Within HSEsol, the (100) surface of SrMg2InGe (I4mm) (9.1 Å thick layer) (remark: doubtful) is found to have an average DOS within approximately ±0.2 eV of the Fermi level of 0.323 states/eV per atom.
A neutral bismuth antisite on the thallium site (Bi_Tl) (site 1 of 2) in LaTl2BiSe4 (P2/m) (supercell size: 32 atoms, reference: pure elements) was studied in r2SCAN meta-GGA, where its energy of formation equals 1.93 eV.
Within r2SCAN meta-GGA, Mg4In3Ga (P4/mmm) is found to have an average DOS within approximately ±0.2 eV of the Fermi level of 0.340 states/eV per atom.
Within LAK, KAg3ZrSe2S2 (Cmm2) is found to have a mean atomic volume of 30.0 A^3/atom.